[r2SCAN-D4//ωB97X-D3(BJ)] formation of the PH(CF3)⁺/H⁻ ion pair (cation rearranged) in electron collisions with free PH2(CF3) molecules (remark: not checked against measurements): 0 K thermochemical threshold energy = 11.03 eV
[CCSD(T)//ωB97X-D3(BJ)] dipolar dissociation (DD) channel e⁻ + MgCl(NCO) → Cl⁻ + [Mg(NCO)]⁺ + e⁻ (gas phase) (remark: not checked against measurements): 0 K thermochemical threshold energy = 9.00 eV
[ωB97M-V//ωB97X-D3(BJ)] gas-phase dissociative ionization e⁻ + Zr(allyl)Cl3 → ZrCl3⁺ + allyl + 2 e⁻ (remark: not checked against measurements): 0 K thermochemical threshold energy = 10.62 eV
[r2SCAN-D4//ωB97X-D3(BJ)] the gas-phase dissociative electron attachment e⁻ + n-Si4H10 → SiH3SiH2SiH2⁻ + SiH3, parent molecule: tetrasilane (remark: not checked against measurements): 0 K thermochemical threshold energy = 1.04 eV